DFT results

HSE06 on r²SCAN geometries run on amorphous In-Zn oxide (In:Zn = 1:2), Zn atom (bonded to 4 O; 2.36 Å from the defect) at interstitial H (charge -1; as H on metal; nearest metals Zn at 1.6 Å, In at 2.2 Å, Zn at 2.4 Å, Zn at 3.1 Å and In at 3.3 Å) (remark: such values missed their lab check; a learned potential made the glass; usually not the lowest form at this charge) finished: C_Q(⁶⁷Zn) = 18.7 MHz
DFT (r2SCAN) run on amorphous oxide with a metal composition of In:Ga:Zn = 3:2:1, Zn atom (bonded to 4 O; 3.21 Å from the defect) at an O vacancy holding one H (charge -1; as H on metal; the missing O was bonded to 1 In, 1 Ga and 1 Zn; nearest metals In at 1.7 Å, Ga at 1.8 Å, Ga at 2.7 Å, Ga at 3.1 Å and In at 3.7 Å) (remark: such values missed their lab check; a learned potential made the glass; metals trap two of the electrons, and in HSE06 such forms are almost never as stable as charge +1; includes a lasting rearrangement of the glass) finished: C_Q(⁶⁷Zn) = 17.0 MHz, asymmetry parameter of the nuclear quadrupole interaction = 0.81
HSE06 on r²SCAN geometries run on amorphous Ga-Zn-O with Ga:Zn = 1:5, Zn atom (bonded to 4 O at 1.94 to 2.13 Å) (the higher in coupling of 2 such), quenched sample no. 3, free of defects (remark: such values missed their lab check; a learned potential made the glass) finished: C_Q(⁶⁷Zn) = 39.2 MHz
HSE06 on r²SCAN geometries run on amorphous oxide with a metal composition of In:Ga:Zn = 2:1:3, Zn atom (bonded to 4 O; 3.12 Å from the defect) at an O vacancy (charge +2; the missing O was bonded to 2 In and 1 Zn; nearest metals Zn at 2.1 Å, In at 2.4 Å, In at 2.8 Å, Zn at 3.1 Å and Zn at 3.1 Å) (remark: such values missed their lab check; a learned potential made the glass; includes a lasting rearrangement of the glass) finished: C_Q(⁶⁷Zn) = 16.6 MHz
DFT (r2SCAN) run on amorphous In-Zn-O with In:Zn = 1:5, Zn atom (bonded to 4 O; 2.60 Å from the defect) at interstitial H (charge +1; as a hydroxyl; nearest metals Zn at 2.3 Å, Zn at 2.4 Å, Zn at 2.5 Å, Zn at 2.6 Å and Zn at 3.1 Å) (remark: such values missed their lab check; a learned potential made the glass; the sign means little, as η is near 1) finished: C_Q(⁶⁷Zn) = 12.7 MHz, asymmetry parameter of the nuclear quadrupole interaction = 0.93
HSE06 on r²SCAN geometries run on amorphous Ga-Zn-O with Ga:Zn = 2:1, Zn atom (bonded to 4 O at 1.93 to 1.99 Å), quenched sample no. 8, free of defects (remark: such values missed their lab check; a learned potential made the glass; the sign means little, as η is near 1) finished: C_Q(⁶⁷Zn) = -11.4 MHz
HSE06 on r²SCAN geometries run on amorphous oxide with a metal composition of In:Ga:Zn = 1:1:2, Zn atom (neighbours O at 1.90, 1.94 and 2.05 Å; H at 1.68 Å; nearest metal Zn at 2.74 Å; 1.68 Å from the defect) at an O vacancy holding two H (charge +2; as one H on metal and a hydroxyl; the missing O was bonded to 1 In, 1 Ga and 2 Zn; nearest metals Zn at 2.0 Å, Zn at 2.0 Å, In at 2.2 Å, Ga at 2.4 Å and Zn at 3.4 Å) (remark: such values missed their lab check; a learned potential made the glass) finished: C_Q(⁶⁷Zn) = 20.3 MHz, asymmetry parameter of the nuclear quadrupole interaction = 0.49
LAK on r²SCAN geometries run on amorphous In-Zn-O with In:Zn = 2:1, Zn atom (bonded to 3 O; to 4 O without the defect; 2.43 Å from the defect) at interstitial H (charge -1; as a hydroxyl; nearest metals Zn at 2.4 Å, Zn at 2.6 Å, In at 2.7 Å, In at 2.8 Å and In at 2.8 Å) (remark: such values missed their lab check; a learned potential made the glass; it may ionize in a larger cell; metals trap two of the electrons, and in HSE06 such forms are almost never as stable as charge +1; the sign means little, as η is near 1) finished: C_Q(⁶⁷Zn) = 12.5 MHz
DFT (r2SCAN) run on a-InGaZnO4 (cooling rate 270 K/ps), Zn atom (bonded to 4 O; 3.95 Å from the defect) at an O vacancy with one H 4.0 Å away (charge -1; as H on metal; the missing O was bonded to 2 In and 1 Ga; the metals nearest to the vacant site are Zn at 1.7 Å, In at 2.0 Å, In at 2.5 Å, Zn at 3.0 Å and Ga at 3.5 Å) (remark: such values missed their lab check; a learned potential made the glass; it may ionize in a larger cell; metals trap two of the electrons, and in HSE06 such forms are almost never as stable as charge +1) finished: C_Q(⁶⁷Zn) = 27.7 MHz, asymmetry parameter of the nuclear quadrupole interaction = 0.64
LAK on r²SCAN geometries run on amorphous Ga-Zn-O with Ga:Zn = 1:1, Zn atom (neighbours O at 1.94, 1.95 and 2.15 Å; H at 1.62 Å; nearest metal Zn at 2.78 Å; 1.62 Å from the defect) at an O vacancy with one H 2.2 Å away (charge -1; as H on metal; the missing O was bonded to 2 Ga and 2 Zn; the metals nearest to the vacant site are Ga at 1.4 Å, Ga at 1.6 Å, Zn at 2.1 Å, Zn at 2.6 Å and Zn at 2.7 Å) (remark: such values missed their lab check; a learned potential made the glass; metals trap two of the electrons) finished: C_Q(⁶⁷Zn) = 29.1 MHz, asymmetry parameter of the nuclear quadrupole interaction = 0.21
HSE06 on r²SCAN geometries run on amorphous oxide with a metal composition of In:Ga:Zn = 1:4:1, Zn atom (bonded to 4 O at 1.87 to 2.11 Å), quenched sample no. 5, free of defects (remark: such values missed their lab check; a learned potential made the glass) finished: C_Q(⁶⁷Zn) = -32.7 MHz
DFT (r2SCAN) run on amorphous oxide with a metal composition of In:Ga:Zn = 1:1:4, Zn atom (bonded to 4 O; 3.61 Å from the defect) at interstitial H (charge +1; as a hydroxyl; nearest metals Zn at 2.4 Å, Zn at 2.4 Å, Zn at 2.4 Å, Zn at 2.6 Å and In at 2.7 Å) (remark: such values missed their lab check; a learned potential made the glass; includes a lasting rearrangement of the glass) finished: C_Q(⁶⁷Zn) = 21.6 MHz, asymmetry parameter of the nuclear quadrupole interaction = 0.39
LAK on r²SCAN geometries run on amorphous oxide with a metal composition of In:Ga:Zn = 3:1:1, Zn atom (bonded to 4 O; 2.28 Å from the defect) at interstitial H (charge -1; as a hydroxyl; nearest metals Zn at 2.3 Å, In at 2.5 Å, Zn at 2.5 Å, In at 2.7 Å and In at 3.0 Å) (remark: such values missed their lab check; a learned potential made the glass; metals trap two of the electrons, and in HSE06 such forms are almost never as stable as charge +1; the sign means little, as η is near 1) finished: C_Q(⁶⁷Zn) = 12.1 MHz
DFT (r2SCAN) run on amorphous Ga-Zn-O with Ga:Zn = 1:2, Zn atom (bonded to 4 O; 2.87 Å from the defect) at interstitial H (charge +1; as a hydroxyl; nearest metals Ga at 2.2 Å, Ga at 2.4 Å, Zn at 2.5 Å, Zn at 2.7 Å and Zn at 2.9 Å) (remark: such values missed their lab check; a learned potential made the glass) finished: C_Q(⁶⁷Zn) = -24.1 MHz, asymmetry parameter of the nuclear quadrupole interaction = 0.73
DFT (r2SCAN) run on amorphous oxide with a metal composition of In:Ga:Zn = 5:1:6, Zn atom (bonded to 4 O; 2.47 Å from the defect) at interstitial H (charge +1; as a hydroxyl; nearest metals Zn at 2.5 Å, Zn at 2.5 Å, Zn at 2.5 Å, Zn at 2.6 Å and Zn at 2.8 Å) (remark: such values missed their lab check; a learned potential made the glass; includes a lasting rearrangement of the glass) finished: C_Q(⁶⁷Zn) = 18.1 MHz, asymmetry parameter of the nuclear quadrupole interaction = 0.54
DFT (r2SCAN) run on amorphous In-Ga-Zn oxide (In:Ga:Zn = 2:3:1), Zn atom (bonded to 4 O; 3.24 Å from the defect) at an O vacancy (charge +2; the missing O was bonded to 2 Ga and 1 Zn; nearest metals Zn at 2.2 Å, In at 2.5 Å, Ga at 2.7 Å, Ga at 3.0 Å and Zn at 3.2 Å) (remark: such values missed their lab check; a learned potential made the glass) finished: C_Q(⁶⁷Zn) = -25.0 MHz, asymmetry parameter of the nuclear quadrupole interaction = 0.83
LAK on r²SCAN geometries run on amorphous In-Zn-O with In:Zn = 5:1, Zn atom (bonded to 4 O; 2.93 Å from the defect) at interstitial H (charge -1; as H on metal; nearest metals In at 1.8 Å, Zn at 1.9 Å, In at 2.8 Å, Zn at 2.9 Å and In at 2.9 Å) (remark: such values missed their lab check; a learned potential made the glass; usually not the lowest form at this charge; the sign means little, as η is near 1) finished: C_Q(⁶⁷Zn) = 23.0 MHz
HSE06 on r²SCAN geometries run on amorphous oxide with a metal composition of In:Ga:Zn = 1:3:2, Zn atom (neighbours O at 1.97, 1.98 and 1.99 Å; H at 1.68 Å; nearest metal Ga at 2.89 Å; 1.68 Å from the defect) at interstitial H (charge -1; as H on metal; nearest metals Zn at 1.7 Å, Zn at 1.7 Å, Ga at 2.6 Å, Ga at 3.0 Å and Zn at 3.6 Å) (remark: such values missed their lab check; a learned potential made the glass; usually not the lowest form at this charge) finished: C_Q(⁶⁷Zn) = 20.4 MHz, asymmetry parameter of the nuclear quadrupole interaction = 0.51
HSE06 on r²SCAN geometries run on amorphous Ga-Zn-O with Ga:Zn = 5:1, Zn atom (bonded to 3 O at 1.88 to 2.00 Å), quenched sample no. 6, free of defects (remark: such values missed their lab check; a learned potential made the glass) finished: C_Q(⁶⁷Zn) = 37.5 MHz
DFT (r2SCAN) run on amorphous In-Zn-O with In:Zn = 1:1, Zn atom (bonded to 5 O; 3.46 Å from the defect) at an O vacancy with one H 4.1 Å away (charge -1; as H on metal; the missing O was bonded to 2 In and 2 Zn; the metals nearest to the vacant site are Zn at 1.6 Å, In at 1.8 Å, In at 2.5 Å, In at 3.1 Å and Zn at 3.3 Å) (remark: such values missed their lab check; a learned potential made the glass; metals trap two of the electrons, and in HSE06 such forms are almost never as stable as charge +1) finished: C_Q(⁶⁷Zn) = -15.6 MHz, asymmetry parameter of the nuclear quadrupole interaction = 0.44
HSE06 on r²SCAN geometries run on amorphous oxide with a metal composition of In:Ga:Zn = 1:3:6, Zn atom (bonded to 4 O; 2.50 Å from the defect) at interstitial H (charge +1; as a hydroxyl; nearest metals Zn at 2.3 Å, Zn at 2.4 Å, Zn at 2.5 Å, Zn at 2.6 Å and In at 2.8 Å) (remark: such values missed their lab check; a learned potential made the glass; includes a lasting rearrangement of the glass) finished: C_Q(⁶⁷Zn) = -22.0 MHz
HSE06 on r²SCAN geometries run on amorphous In-Ga-Zn oxide (In:Ga:Zn = 4:1:1), Zn atom (bonded to 5 O; 3.38 Å from the defect) at interstitial H (charge +1; as a hydroxyl; nearest metals In at 2.5 Å, Zn at 2.5 Å, In at 2.6 Å, In at 2.8 Å and In at 3.0 Å) (remark: such values missed their lab check; a learned potential made the glass) finished: C_Q(⁶⁷Zn) = -12.1 MHz
HSE06 on r²SCAN geometries run on amorphous In-Zn-O with In:Zn = 1:3, Zn atom (bonded to 4 O; 3.98 Å from the defect) at an O vacancy holding one H (charge +1; as H on metal; the missing O was bonded to 4 Zn; nearest metals Zn at 1.9 Å, Zn at 2.0 Å, Zn at 2.1 Å, Zn at 2.7 Å and Zn at 3.4 Å) (remark: such values missed their lab check; a learned potential made the glass) finished: C_Q(⁶⁷Zn) = 25.9 MHz